Computed values

compound, space group, system, functional, remark, result, experiment
La4CrIn, F-43m, -, GGA-PBE, -, mean atomic volume 31.2 Å^3/atom, -
Pb3Si2C3, Amm2, -, MS2, doubtful: it includes the strain energy of another functional's geometry, ΔEf 1.18 eV/atom, -
HfZr5Ti4Si6, "Amm2, no. 38", -, GGA-PBEsol, -, mean density of states in a window of roughly ±0.4 eV centred on EF 0.599 states/eV per atom, -
ZrGe3O8, "C222, no. 21", "-3% biaxial strain in (100), no Poisson relaxation", GGA-PBE, -, directionally averaged hole effective mass (harmonic mean) 2.509 m_0; strain energy Es 23.89 meV/atom; mean in-plane stress σ∥ (positive = tensile) -11.17 GPa, -
AlB2-type titanium diboride, -, P = 16 GPa, GGA-PBEsol, -, calculated band gap 0.00 eV, "TiB2 (P6/mmm) at ambient pressure: band gap = 0 eV (a metal, no gap)"
Hg2SSe, "R-3m, no. 166", fixed Cd2SSe cell, GGA-PBE, -, calculated band gap 0.00 eV, -
AuAl, "P21/m, no. 11", -, GGA-PBE, -, ΔEf -0.41 eV/atom, "AuAl (β): formation enthalpy = -77.4 kJ/mol, or -0.401 eV/atom"
tin diselenide, -, "two-dimensional (2D) nanosheet, fixed PtSe2 cell", HSE, -, calculated band gap 1.34 eV, -
BiInTe3, -, sheet, GGA-PBE, -, mean distance to the closest neighbouring atom 3.032 Å; thickness between the outermost atoms 7.274 Å; a-axis lattice constant 4.364 Å; mean distance d_avg of the 6 nearest atoms from the In site 3.056 Å, -
GeSi5C6, P3m1, on the lattice of SnSi5C6, GFN1-xTB (tight binding), -, directionally averaged hole effective mass (harmonic mean) 0.899 m_0, -
ScAlN2, "R-3m, no. 166", -, GGA-PBEsol, -, calculated lowest direct band-gap energy E_dir 2.482 eV, -
PHF2, P212121, -, r2SCAN+D3(BJ), -, longest H–neighbour distance in the first coordination sphere 1.409 Å, -